{"compound": "Cu₃Nb₂O₈", "space_group": "P1̄", "method": "HSE", "net moment [μB/atom]": 0.00}
{"compound": "Sc4GeS3", "space_group": "R-3m", "system": "(01-18) surface", "method": "r²SCAN", "work function [eV]": 3.27}
{"compound": "Sr₂TaNb₄O₉", "space_group": "P4/mmm", "method": "r2SCAN+rVV10, from the optical spectrum", "plasma energy of the free electrons [eV]": 3.05}
{"compound": "W₃Si₄", "space_group": "I4/mmm", "system": "(112) surface", "method": "r²SCAN", "work function [eV]": 4.24}
{"compound": "B1 YN", "measured": "density = 5.9 g/cm³ (cubic, theoretical (fully dense) density)", "method": "r²SCAN", "density [g/cm³]": 5.83, "energy above competing phases [meV/atom]": -332}
{"compound": "rutile GeO2", "space_group": "P42/mnm", "measured": "band gap = 4.68 eV (rutile)", "method": "DD-r2SCANH with spin-orbit coupling", "calculated band gap [eV]": 4.88}
{"compound": "1T-ZrS2", "space_group": "P-3m1", "method": "a photodiode's simulation (drift-diffusion, with HSE06's gap and AMSET on r2SCAN's bands)", "bandwidth-efficiency product [GHz]": 0.00, "quantum efficiency at 780 nm [%]": 0.00}
{"compound": "Ca2YW2O8(AsO4)", "space_group": "I41/a", "method": "r2SCAN+rVV10", "largest acousto-optic figure of merit for longitudinal sound [10⁻¹⁵ s³/kg]": 1.54, "largest Brillouin figure n⁷p²/ρv [10⁻⁹ m² s/kg]": 70.0, "change of the mean refractive index with pressure [10⁻³ per GPa]": 4.15, "largest stress-optic coefficient [per TPa]": 2.68}
{"compound": "Hf₂TiN", "space_group": "P6₃/mmc", "system": "start: r²SCAN", "method": "G₀W₀@r2SCAN", "lifetime of electrons at 2 eV by G0W0 [fs]": 3.1, "inelastic mean free path of electrons at 2 eV by G0W0 [nm]": 1.1, "lifetime of holes at 2 eV by G0W0 [fs]": 2.0, "inelastic mean free path of holes at 2 eV by G0W0 [nm]": 0.58, "inelastic mean free path of electrons at 5 eV by G0W0 [nm]": 0.6}
{"compound": "Mg₃HfIr₄", "space_group": "P4/mmm", "method": "r²SCAN", "energy of formation [eV/atom]": -0.65}
{"compound": "Nd₂InGa₂", "space_group": "P4/mbm", "method": "r2SCAN+rVV10", "shear modulus [GPa]": 41, "Young's modulus [GPa]": 103}
{"compound": "antifluorite Li₂O", "method": "r2SCANh", "net moment [μB/atom]": 0.00}
{"compound": "Tl₂SnP₂S₆", "space_group": "P3̄m1", "method": "HSE06 with spin-orbit coupling where it matters, at 300 K", "density-of-states mass of the holes in HSE06 [mₑ]": 2.06, "density-of-states mass of the electrons in HSE06 [mₑ]": 0.29}
{"compound": "MnNi₃Ga", "space_group": "C2/c", "method": "r²SCAN", "density [g/cm³]": 8.61, "energy above competing phases [meV/atom]": 51, "cohesive energy [eV/atom]": 4.28, "states at Fermi level [per eV per atom]": 0.53}
{"compound": "Sn₂Se₃", "space_group": "P3̄m1", "method": "the Boltzmann equation for a metal (r2SCAN, scaled by Ziman's formula, with PBEsol's spin-orbit correction)", "phonon-limited resistivity at 77 K by Ziman's formula in r2SCAN, with any correction for spin-orbit coupling [μΩ cm]": 27.13}
{"compound": "tokyoite (Ba₂MnV₂O₈(OH))", "method": "HSE", "remark": "without scattering by spins", "lattice thermal conductivity along a at 300 K by the Boltzmann equation in HSE06 [W/(m K)]": 1.09, "lattice thermal conductivity along b at 300 K by the Boltzmann equation in HSE06 [W/(m K)]": 1.38, "lattice thermal conductivity along c at 300 K by the Boltzmann equation in HSE06 [W/(m K)]": 1.20, "mean lattice thermal conductivity with one isotope of each element at 300 K by the Boltzmann equation in HSE06 [W/(m K)]": 1.20, "lattice thermal conductivity in its best direction at 300 K by the Boltzmann equation in HSE06 [W/(m K)]": 1.38}
{"compound": "Sc₇As₂Te₂", "space_group": "Imm2", "method": "r2SCAN+rVV10", "volume [Å³/atom]": 21.9}
{"compound": "CaLaN₄", "space_group": "C2", "method": "r²SCAN", "shear modulus [GPa]": 35, "Young's modulus [GPa]": 93}
{"compound": "delafossite LuAgO₂", "method": "r2SCANh", "calculated least direct gap [eV]": 4.22, "calculated band gap with spin-orbit coupling [eV]": 3.26, "density [g/cm³]": 8.38, "energy above competing phases [meV/atom]": -7}
{"compound": "VSCl", "space_group": "Pmmn", "method": "r²SCAN", "remark": "the magnetic order is undecided", "net moment [μB/atom]": 0.67}
{"compound": "Ba₂ZnS₃", "space_group": "Pnma", "method": "strained cells' levels (r2SCAN, without spin-orbit coupling)", "electrons' deformation potential [eV]": 2.3}
{"compound": "VNiSi", "space_group": "Pnma", "method": "r²SCAN", "volume [Å³/atom]": 12.2}
{"compound": "AgMg₂GaS₄", "space_group": "I4̄2m", "method": "phonons at Γ and the response to a field (r2SCAN+rVV10)", "static permittivity, as AMSET was given it": 7.2, "polar phonon's effective energy [meV]": 46}
{"compound": "double perovskite Ba₂NiMoO₆", "method": "Meep, on r2SCAN+U with the gap of HSE06", "wire grid's extinction ratio at 193 nm [dB]": 3.6, "wire grid's transmittance at 193 nm [%]": 52}
{"compound": "Mg8Ga", "space_group": "I4/mmm", "method": "r²SCAN", "volume [Å³/atom]": 21.4}
{"compound": "ZrRhIn₅", "space_group": "P4/mmm", "method": "r²SCAN", "London penetration depth without defects [nm]": 48, "coherence length without defects in r2SCAN, with any correction for spin-orbit coupling [nm]": 1887, "product of λ and the phonons' mean square energy in r2SCAN, with any correction for spin-orbit coupling [meV²]": 74, "logarithmic mean energy of the phonons that couple in r2SCAN, with any correction for spin-orbit coupling [meV]": 11.4}
{"compound": "Zr₄SiC₃", "space_group": "P6₃/mmc", "method": "GGA-PBEsol", "resistivity at 300 K of a square wire 8 nm wide [μΩ cm]": 43.7}
{"compound": "Ca₂Mn₃O₈", "space_group": "C2/m", "system": "temperature: 300", "method": "r²SCAN", "remark": "without scattering by spins", "lattice thermal conductivity in its best direction at 300 K by the Boltzmann equation in r2SCAN [W/(m K)]": 19.46, "mean lattice thermal conductivity with one isotope of each element at 300 K by the Boltzmann equation in r2SCAN [W/(m K)]": 16.15, "lattice thermal conductivity along a at 300 K by the Boltzmann equation in r2SCAN [W/(m K)]": 12.27, "lattice thermal conductivity along b at 300 K by the Boltzmann equation in r2SCAN [W/(m K)]": 16.74, "lattice thermal conductivity along c at 300 K by the Boltzmann equation in r2SCAN [W/(m K)]": 19.34}
{"compound": "LiSc5In3", "space_group": "P63/mcm", "system": "gap: HSE06, wavelength: 248, period: 100, width: 30, height: 150", "method": "an index that was given by hand", "remark": "with an index that was given by hand", "wire-grid extinction ratio at 248 nm [dB]": 25.2, "wire-grid transmittance at 248 nm [%]": 46, "film's refractive index n at 248 nm": 1.71, "film's extinction coefficient k at 248 nm": 2.27}
{"compound": "Y₂TiNi₃", "space_group": "R3̄m", "method": "r²SCAN", "root-mean-square Fermi velocity [10⁵ m/s]": 3.31, "plasma frequency along a [eV]": 3.79, "plasma frequency along b [eV]": 3.79, "plasma frequency along c [eV]": 3.68}
{"compound": "ecandrewsite (ZnTiO₃)", "measured": "formation enthalpy = -309.1 kcal/mol (298 K)", "method": "r2SCAN+U", "energy of formation [eV/atom]": -2.67}
{"compound": "BaSb₂O₆", "space_group": "P3̄1m", "method": "a learned potential, on slabs that it relaxed and DFT didn't", "mean surface energy of the equilibrium shape, from slabs that a learned potential relaxed and DFT didn't [J/m²]": 1.01, "share of the equilibrium shape on its main form of face, from slabs that a learned potential relaxed and DFT didn't [%]": 72, "flatness of the equilibrium shape, from slabs that a learned potential relaxed and DFT didn't": 1.25, "elongation of the equilibrium shape, from slabs that a learned potential relaxed and DFT didn't": 1, "sphericity of the equilibrium shape, from slabs that a learned potential relaxed and DFT didn't": 0.92}